Computed values

[ωB97M-V//PBE0-D3(BJ)] gas-phase reaction InMe2(NiPr2) → InMe2(NHiPr) + propene (remark: not checked against measurements): Gibbs free energy change of the reaction at 298 K and 1 bar = 6 kJ mol⁻¹